Computed values

r2SCAN+U shifted to the HSE06 gap run on CoTiWO6 (space group P-31c) finished: ordinary refractive index at 589 nm = 2.54, RI at 589 nm (along c) = 2.32
r2SCAN+rVV10 shifted to the HSE06 gap run on Ba6Rh2AsBr3 (space group C2/m) finished: refractive index at 589 nm at 35° to the c axis = 3.20, real part of the refractive index for E ∥ b at 589 nm = 3.33, n (λ = 589 nm, E at 53° to a) = 3.41
r2SCAN shifted to the HSE06 gap run on monoclinic In3O4F (space group #9) finished: n(589 nm) for E ⊥ bc = 1.94, real part of the refractive index for E ∥ b at 589 nm = 1.98, RI at 589 nm (along c) = 1.99
r2SCAN shifted to the HSE06 gap run on monoclinic K2Pd(CO3)2 (space group #12) finished: refractive index at 589 nm at 10° to the c axis = 1.63, refractive index (589 nm, nearly ⊥ bc plane) = 1.68, real part of the refractive index for E ∥ b at 589 nm = 1.87
r2SCAN shifted to the HSE06 gap run on KHfON (space group Pca21) finished: real part of the refractive index for E ∥ a at 589 nm = 1.96, real part of the refractive index for E ∥ b at 589 nm = 1.94, RI at 589 nm (along c) = 1.99
r2SCAN shifted to the HSE06 gap run on rhombohedral K6Be4O(CO3)6 (space group #148) finished: ordinary refractive index at 589 nm = 1.51, RI at 589 nm (along c) = 1.50
r2SCAN+rVV10 shifted to the HSE06 gap run on P4S6 (space group P21/m) finished: refractive index at 589 nm at 22° to the c axis = 2.35, n (λ = 589 nm, E at 22° to a) = 2.66, real part of the refractive index for E ∥ b at 589 nm = 2.77
r2SCAN shifted to the HSE06 gap run on Rb4ZnH6 (space group Cm) finished: refractive index at 589 nm at 20° to the c axis = 1.67, real part of the refractive index for E ∥ b at 589 nm = 1.68, n (λ = 589 nm, E at 11° to a) = 1.70
r2SCAN+rVV10 shifted to the HSE06 gap run on RbScSe2 (space group P63/mmc) finished: ordinary refractive index at 589 nm = 2.64, RI at 589 nm (along c) = 2.42
r2SCAN+rVV10 shifted to the HSE06 gap run on Pb3Se2Br2 (space group C2/m) finished: refractive index at 589 nm at 23° to the c axis = 2.98, n (λ = 589 nm, E at 15° to a) = 3.57, real part of the refractive index for E ∥ b at 589 nm = 3.76
r2SCAN shifted to the HSE06 gap run on tetragonal Zn4BeS5 (space group #119) finished: ordinary refractive index at 589 nm = 2.35, RI at 589 nm (along c) = 2.36
r2SCAN shifted to the HSE06 gap+SOC run on trigonal BaPb2Br6 (space group #162) finished: ordinary refractive index at 589 nm = 2.14, RI at 589 nm (along c) = 2.11
r2SCAN+rVV10 shifted to the HSE06 gap run on orthorhombic Cs2PaS3 (space group #63) finished: real part of the refractive index for E ∥ a at 589 nm = 2.03, real part of the refractive index for E ∥ b at 589 nm = 2.11, RI at 589 nm (along c) = 2.40
r2SCAN+U shifted to the HSE06 gap run on monoclinic Cs2UCl5F (space group #8) finished: n(589 nm) for E ⊥ bc = 1.65, real part of the refractive index for E ∥ b at 589 nm = 1.67, RI at 589 nm (along c) = 1.67
r2SCAN shifted to the HSE06 gap run on orthorhombic Ba2WO5 (space group #62) finished: real part of the refractive index for E ∥ a at 589 nm = 2.10, real part of the refractive index for E ∥ b at 589 nm = 2.14, RI at 589 nm (along c) = 2.13
r2SCAN shifted to the HSE06 gap run on orthorhombic Ca3SnH2 (space group #63) finished: real part of the refractive index for E ∥ a at 589 nm = 3.81, real part of the refractive index for E ∥ b at 589 nm = 3.43, RI at 589 nm (along c) = 3.21
r2SCAN+U+rVV10 shifted to the HSE06 gap run on monoclinic Mn(NH2SO3)2·4H2O (space group #14) finished: real part of the refractive index for E ∥ b at 589 nm = 1.56, n (λ = 589 nm, E at 7° to a) = 1.58, refractive index approximately perpendicular to (001) at a wavelength of 589 nm = 1.60
r2SCAN+rVV10 shifted to the HSE06 gap run on CsRbTl2Te2 (space group P-3m1) finished: ordinary refractive index at 589 nm = 3.43, RI at 589 nm (along c) = 3.27
r2SCAN+rVV10 shifted to the HSE06 gap run on C13H10Br2N2O (space group C2/c) finished: refractive index at 589 nm at 26° to the c axis = 1.71, real part of the refractive index for E ∥ b at 589 nm = 1.82, n (λ = 589 nm, E at 29° to a) = 2.14
r2SCAN+rVV10 shifted to the HSE06 gap run on triclinic C22H30FeO4 (space group #2) finished: refractive index for 589 nm light polarised at an angle of 46° to the b-axis = 1.63, n (λ = 589 nm, E at 48° to a) = 1.64, refractive index at 589 nm at 14° to the c axis = 1.72
r2SCAN+rVV10 shifted to the HSE06 gap run on Rb2IrBr4F2 (space group I4/mmm) finished: ordinary refractive index at 589 nm = 1.88, RI at 589 nm (along c) = 1.53
r2SCAN shifted to the HSE06 gap run on NaTlW2O8 (space group P2/c) finished: real part of the refractive index for E ∥ b at 589 nm = 2.18, refractive index at 589 nm at 3° to the c axis = 2.23, refractive index (589 nm, nearly ⊥ bc plane) = 2.29
r2SCAN shifted to the HSE06 gap run on orthorhombic Li2(OH)I (space group #62) finished: real part of the refractive index for E ∥ a at 589 nm = 1.69, real part of the refractive index for E ∥ b at 589 nm = 1.69, RI at 589 nm (along c) = 1.74
r2SCAN+U shifted to the HSE06 gap run on CaPbMn2F8 (space group Cmmm) finished: real part of the refractive index for E ∥ a at 589 nm = 1.57, real part of the refractive index for E ∥ b at 589 nm = 1.57, RI at 589 nm (along c) = 1.59